Computed values

Task: estimate the r²SCAN-D4/SMD//B3LYP-D4 result for the SiF3-SiH3 + HO2⁻ reaction in water (Si–Si bond oxidation, silicon cluster model) (3 extra explicit H2O, [etchant] = 1 M, multistep oxidation pathway) (remark: this method missed its lab check; in ωB97M-V/SMD it lies below a neighboring minimum, so is no barrier from that side).
Answer: Gibbs energy of the third transition state relative to the separated reactants (Si-O breaks, 25 °C) -38.9 kJ/mol

Q: What does r²SCAN-D4/SMD//B3LYP-D4 give for the reaction of HF(aq) with the low-k SiOCH model cluster Si(CH3)(OH)2-OSiH3 that cleaves the Si–O bond (2 additional explicit H₂O, etchant at 1 mol L⁻¹, associative reaction path) (remark: this method missed its lab check; in ωB97M-V/SMD it lies below a neighboring minimum, so is no barrier from that side)?
A: The Gibbs energy of the third transition state relative to the separated reactants (Si-O breaks, 25 °C) is 43.2 kJ/mol.

Q: What does ωB97M-V/C-PCM//B3LYP-D4 give for the aqueous cleavage of the Si-Si bond of SiH3-SiH3 (a cluster model of silicon) by F⁻ (microsolvated with 1 extra H2O, 1 mol·L⁻¹ etchant, associative (via adduct)) (remark: this method missed its lab check; no saddle was found, so a constrained structure stands in for it; with so few waters the separated reactants lie too high, so the etchant seems too reactive)?
A: The Gibbs energy of the third transition state relative to the separated reactants (Si-O forms, 25 °C) is 43.2 kJ/mol.

Q: What does DLPNO-CCSD(T)/CBS//B3LYP-D4 plus ωB97M-V/SMD solvation give for the aqueous cleavage of the Si-Si bond of SiH2(NH2)-SiH3 (a cluster model of silicon-rich nitride) by water (microsolvated by 3 additional waters, in pure water, associative channel) (remark: this method missed its lab check; in ωB97M-V/SMD it lies below a neighboring minimum, so is no barrier from that side)?
A: The Gibbs energy of the third transition state relative to the separated reactants (H transfer, 25 °C) is 57.9 kJ/mol.